First-principles data

## zirconium monosilicide (ZrSi) (Cmcm, #63), zirconium vacancy (V_Zr)
RPBE + transition-state theory with r²SCAN vibrations results
remark: the same calculation in r2SCAN missed its lab check on diffusion in compounds; a lower path may exist
log10 of the defect's own diffusion coefficient in cm²/s at 300 °C (along c): -28.9

## C54 titanium disilicide (Fddd, #70), magnesium-on-titanium substitution (Mg_Ti)
r2SCAN results
remark: not checked against measurements
relaxation volume: 5.6 Å³
slope of the formation energy with tensile biaxial strain in the (001) plane: -50 meV/%
slope of the formation energy with tensile strain under uniaxial stress along [100]: -4 meV/%

## B(NH₃)⁺ → B⁺ + NH₃ (gas phase)
ωB97M-V//ωB97X-D3(BJ) results
remark: not checked against measurements
dissociation energy at 0 K: 3.02 eV

## bare (001)-oriented monoclinic WO₃ surface, ordered monolayer of the thiol C12H26S (R-SH → RS* + H*, R = dodecyl, H* on a surface anion), molecular coverage 1.84 nm⁻², 1 per periodic cell
optB88-vdW on rev-vdW-DF2 geometries results
remark: this kind of calculation missed its lab check; such changes were mostly too negative; protons moved, so the layer isn't quite the equation's product
change in work function on coating (the step in the vacuum level, with no band bending): -1.21 eV